CuHg₂AlTe₄ (space group I4̄, no. 82), temperature: 600, bands: hse06, carriers: electrons, doping: 19 by strained cells' stresses (r²SCAN+rVV10) → longitudinal elastic modulus (AMSET input) 76 GPa
Bi(N3)3 (space group P-1) by strained cells' stresses (r²SCAN) → longitudinal elastic modulus (AMSET input) 35 GPa
ZnAlAsS (space group R3m, no. 160) by strained cells' stresses (r²SCAN) → longitudinal elastic modulus (AMSET input) 128 GPa
Mg₂GaPN₄ (space group Pc, no. 7), temperature: 600, bands: hse06, carriers: electrons, doping: 19 by strained cells' stresses (r²SCAN) → longitudinal elastic modulus (AMSET input) 302 GPa